Within r²SCAN+U with the gap of HSE06, with independent particles, Ti2O2Te (space group P42/nmc) (gap: HSE06, wavelength: 225, period: 100, width: 30, height: 150) is found to have a film n at 225 nm of 2.56 and an imaginary part of the film's refractive index at 225 nm of 1.39.